bare AlN(10-10), surface N atom (bonded to 3 Al, and to Si of the adsorbate; 0.1 Å above the adsorbate-free surface's top heavy atom) beside reacted SiH(NMe2)3 (split into C4H13N2Si (on Al and N) and C2H6N (on Al)), coverage 1.08 per nm²; r2SCAN+rVV10 (remark: other products may be lower); shortest N–Al bond length: 1.92 Å; max. N-Al bond distance: 1.95 Å; interatomic distance of the N-Si bond (substrate to adsorbate): 1.75 Å